## BaSc2Si3O10 (space group P21/m)
r²SCAN results
shortest Si–O bond length: 1.60 Å
shortest Sc–O bond length: 2.05 Å
shortest Ba–O bond length: 2.70 Å

## Cu$_{3}$InTiTe$_{4}$ (space group P2$_{1}$/m, no. 11), vacancy on the Ti sublattice (VTi), in the growth that favours it most
r2SCAN+rVV10 with HSE06 band edges results
remark: further charges may be stable; By its imaginary polar vibration the perfect crystal would distort at 0 K, and these numbers are for the undistorted form
formation energy (E$_{F}$ = E$_{g}$/2): 1.26 eV

## Ba$_{2}$SrSnO(101) slab (space group Imma, no. 74), top layer Ba$_{2}$Sn$_{2}$, then Sr
r2SCAN+rVV10 results
work function Φ: 2.98 eV

## Sr$_{3}$Ga$_{2}$As$_{4}$(110) slab (space group C2/c, no. 15), top layer a half-occupied layer of Sr, then As, from the bulk band edges
r2SCAN+rVV10 results
E$_{vac}$ − E$_{CBM}$: 1.98 eV

## BaY$_{4}$Si$_{5}$O$_{17}$ (space group P2$_{1}$/m, no. 11), Al incorporated on the Si sublattice (AlSi), site 2e at 0.06 0.25 0.78
r2SCAN with HSE06 band edges results
remark: further charges may be stable
PL FWHM (300 K, electron capture, initial charge 0): 0.77 eV

## Cs$_{2}$PdH$_{4}$(201) slab (space group P4$_{2}$/mnm, no. 136), top layer H, then a half-occupied layer of Cs, H and Pd, from the bulk band edges
HSE results
E$_{vac}$ − E$_{CBM}$: 0.86 eV

## delafossite CuRhO2 (space group R-3m), (01-12) surface, ending in O over CuRh, from the bulk band edges
r²SCAN results
E$_{vac}$ − E$_{CBM}$: 3.99 eV

## CuBS2 (space group I-42d), (103) surface, ending in Cu over S, from the bulk band edges
r²SCAN results
E$_{vac}$ − E$_{CBM}$: 3.39 eV

## ZrNi4Sn (space group F-43m), (100) surface, ending in half a plane of Zr over 2 Ni
r²SCAN results
work function Φ: 3.82 eV

## Cd4BeS5 (space group I-4), Cd vacancy
r2SCAN with HSE06 band edges results
remark: further charges may be stable
zero-phonon line (ZPL) for electron capture at q = -1: 1.33 eV
lattice relaxation energy for electron capture by the -1 charge state: 0.52 eV
average vibrational quantum for electron capture by a centre of charge -1: 19 meV
lower bound on the Huang–Rhys factor S for electron capture in charge state -1: 27.2
classical barrier for nonradiative electron capture in the -1 charge state: 0.32 eV
emission peak energy for radiative electron capture in charge state -1: 0.81 eV

## ferroelectric orthorhombic HfO$_{2}$, Sc-Y pair (ScHf–YHf)
HSE results
remark: the host may rearrange around Sc_Hf–Y_Hf(+1); a lower state of Sc_Hf–Y_Hf(+1) may be missing; the host may rearrange around Sc_Hf(+1); the host may rearrange around Y_Hf(+1)
binding energy of the complex for Fermi level at the host's own trapped hole's level (positive means attraction): 0.55 eV

## SrMoO$_{4}$ (space group P2$_{1}$/c, no. 14), N incorporated on the O sublattice (NO), site 4e at 0.34 0.6 0.01
r2SCAN with HSE06 band edges results
remark: further charges may be stable
PL FWHM (300 K, electron capture, initial charge 0): 0.67 eV

## PdSeO$_{3}$ (space group C2/m, no. 12), F incorporated on the O sublattice (FO), site 8j at 0.22 0.31 0.71
r2SCAN+rVV10 with HSE06 band edges results
unpaired electron number in the q = +1 state: 0.00
unpaired electron number in the q = 0 state: 1
unpaired electron number in the q = -1 state: 0.00

## RuZn$_{3}$(001) slab (space group I4/mmm, no. 139), top layer a half-occupied layer of Zn, then Zn
r²SCAN results
work function Φ: 3.94 eV

## ErFe4Al8 (space group I4/mmm, tetragonal), (110) facet, terminated by 2 Fe over 2 Al
r²SCAN results
work function Φ: 4.05 eV

## BaNi$_{6}$B$_{4}$ (space group P$\bar{3}$m1, no. 164), neutral vacancy on the Ba sublattice (VBa), Ba-rich
r²SCAN results
remark: Another defect let the crystal relax to a form that is 40 meV per atom lower, so the crystal is unstable at 0 K, and these numbers are for the undistorted form
E$_{f}$ (unrelaxed): 4.27 eV
change in net magnetic moment: 0.0 Bohr magnetons

## C$_{8}$H$_{12}$MgN$_{2}$O$_{8}$(001) slab (space group P2$_{1}$/c, no. 14), top layer a half-occupied layer of O, then H, 2 H, O, C, CHO, CH$_{2}$N, MgC$_{2}$O$_{2}$, CH$_{2}$N, CHO, C, O, 2 H, H, 2 O and H, from the bulk band edges
HSE results
valence band maximum below the vacuum level: 7.85 eV

## Cs2Te3 (space group Cmc21), self-trapped electron
r2SCAN+rVV10 results
remark: no self-trapped carrier was found
self-trapping energy: 0.00 eV

## AgCu$_{2}$PS$_{4}$(101) slab (space group I$\bar{4}$2m, no. 121), top layer a half-occupied layer of Ag, then S
r²SCAN results
change in distance of the outermost Ag atoms from the slab midplane on relaxation: -0.81 Å

## MnIr$_{5}$Al$_{4}$(100) slab (space group P4/mmm, no. 123), top layer MnAl$_{4}$, then 5 Ir
r²SCAN results
work function Φ: 3.85 eV

## LaV$_{3}$O$_{9}$(111) slab (space group P2$_{1}$/m, no. 11), top layer a half-occupied layer of O, then a half-occupied layer of O, a half-occupied layer of O and O
r²SCAN results
γ$_{surf}$: 0.45 J m-2

## PtAsP(210) slab (space group P2$_{1}$3, no. 198), top layer P, then a half-occupied layer of Pt, As, As and As, from the bulk band edges
HSE results
E$_{vac}$ − E$_{CBM}$: 4.46 eV

## Ca$_{2}$(Se$_{2}$O$_{5}$)(SeO$_{3}$) (space group P$\bar{1}$, no. 2), La incorporated on the Ca sublattice (LaCa), site 2i at 0.26 0.54 0.65
r2SCAN with HSE06 band edges results
charge-state transition level (1+/1−) referenced to the VBM: 3.13 eV
charge-state transition level (1+/1−) under the CBM: 1.79 eV

## Au$_{2}$O$_{3}$ (space group Fdd2, no. 43), C incorporated on the O sublattice (CO), site 16b at 0.02 0.33 0.13, in equilibrium with the phases into which the crystal would decompose
r2SCAN with HSE06 band edges results
remark: further charges may be stable
formation energy (E$_{F}$ = E$_{g}$/2): 6.80 eV

## GdScS$_{3}$(121) slab (space group Pnma, no. 62), top layer S, then 2 S, from the bulk band edges
HSE results
valence band maximum below the vacuum level: 6.53 eV

## B2 CoAl (space group Pm$\bar{3}$m, no. 221), dilute-limit V incorporation
r²SCAN results
remark: it replaces Al
solution energy E$_{sol}$ at solute saturation: 0.34 eV
ΔV: 1.3 Å³ per solute atom

## A-type La$_{2}$O$_{3}$, N-vacancy pair (NO–VO)
r²SCAN results
remark: the host may rearrange around N_O–v_O(+8); N_O–v_O(+8) may not be converged; N_O–v_O(+7) has rearranged away from the named sites; N_O–v_O(+7) may not be converged; a level of N_O–v_O may be missing
charge-state transition level (8+/7+) referenced to the VBM: -0.39 eV

## zircon-type HfSiO$_{4}$, Al-P pair (AlSi–PSi)
PBE0 results
remark: Al_Si–P_Si(-4) has rearranged away from the named sites; some electrons of Al_Si–P_Si(-4) may be the host's own; some electrons of P_Si(-3) may be the host's own
binding energy of the complex for Al$_{Si}$[1−] + P$_{Si}$[3−] → (Al$_{Si}$-P$_{Si}$)[4−] (positive means attraction): -0.70 eV

## MgCrO$_{4}$ (space group Cmcm, no. 63), vacancy on the O sublattice (VO), site 8f at 0 0.25 0.04, in equilibrium with the phases into which the crystal would decompose
r2SCAN with HSE06 band edges results
remark: further charges may be stable
formation energy (E$_{F}$ = E$_{g}$/2): 1.97 eV

## AgCr$_{2}$Te$_{4}$(100) slab (space group Fd$\bar{3}$m, no. 227), top layer a half-occupied layer of Ag, then 2 Te
r2SCAN+rVV10 results
work function Φ: 5.10 eV

## scandium rhodium iridium silicide (ScRhIrSi2) (space group #119), neutral missing Rh atom, Rh-rich
r²SCAN results
formation energy: 2.43 eV

## half-Heusler DyPtSb, Ge incorporated on the Sb sublattice (GeSb)
HSE results
remark: 4f levels left out
charge-state transition level (0/1−) referenced to the VBM: 0.01 eV
charge-state transition level (0/1−) under the CBM: 0.76 eV